- cubic spinel germanium(IV) nitride: HSE06@PBE calculated widest gap near the Fermi level 3.333 eV, calculated gap between filled and empty levels 3.333 eV
- Sc3InAl2N6 (P4mm), neutral Al-on-In antisite, 48-atom cell: r²SCAN0 calculated widest gap near the Fermi level 2.359 eV, calculated gap between filled and empty levels 2.359 eV
- InAlAs2 (P1), Ti substituting for In (site 2 of 3), 1 in 6: GGA-PBEsol calculated widest gap near the Fermi level 0.825 eV
- monoclinic Li1 S3 Sb1 Sr1 (P2_1/c), Cd on the Li site (Cd(Li)), 1-in-4 replacement: GGA-PBE calculated widest gap near the Fermi level 0.949 eV, calculated gap between filled and empty levels 0.000 eV
- monoclinic ordered Sc0.8In0.2N (C2/m), C on the N site (C(N)) (next to 6 Sc), 1-in-15 replacement: r²SCAN calculated widest gap near the Fermi level 0.815 eV, calculated gap between filled and empty levels 0.000 eV
- H2Cd2O2BrCl (P3m1): r²SCAN calculated widest gap near the Fermi level 2.282 eV, calculated gap between filled and empty levels 2.282 eV
- Cd4Zn4SbSe5Te2 (Pmm2), far pair: GGA-PBE calculated widest gap near the Fermi level 0.217 eV, calculated gap between filled and empty levels 0.000 eV
- monoclinic tungstic oxide (P2_1/c), neutral O-site vacancy (V(O)) (site 3 of 6), simulation box of 32 atoms: HSE calculated widest gap near the Fermi level 1.189 eV, calculated gap between filled and empty levels 0.000 eV; vs experimental value: undoped WO3 (P21/c): band gap 2.75 eV (crystalline)
- trigonal ordered MgS0.75Te0.25 (P3m1), I on the Te site (I(Te)), 1-in-4 replacement: r²SCAN0 calculated widest gap near the Fermi level 1.375 eV, calculated gap between filled and empty levels 1.244 eV, net spin moment of the cell 0.977 μB, largest spin moment on one atom 0.027 μB
- orthorhombic Al1 As4 In5 P2 (Pmm2), Zn on the In site (Zn(In)) (site 2 of 3), 1-in-10 replacement: r²SCAN+rVV10 calculated widest gap near the Fermi level 0.649 eV, calculated gap between filled and empty levels 0.000 eV
- rhombohedral bismuth(III) telluride (R-3m), neutral Bi on the Te site (Bi(Te)) (6-fold site), simulation box of 35 atoms: PBE+D3(BJ) calculated widest gap near the Fermi level 0.277 eV, calculated gap between filled and empty levels 0.000 eV; vs experimental value: undoped Bi2Te3 (tellurobismuthite, R-3m): band gap 0.15 eV
- thallous oxide, free-standing 2D crystal: r²SCAN calculated widest gap near the Fermi level 1.264 eV, calculated gap between filled and empty levels 1.264 eV